Computed values

ordered Zn0.5Cd0.5S (space group P-4m2) by GGA-PBEsol → B_0 70 GPa
CaGaSiH (space group P3m1), -1.5% biaxial strain parallel to (0001) by GGA-PBEsol → B_0 66 GPa
Na4HCl3 (space group Pm-3m) by PET-OMAD-S (machine-learned potential) → B_0 26 GPa
InAl2P2As (space group P3m1) by PET-MAD-S 1.6 (machine-learned potential) → B_0 70 GPa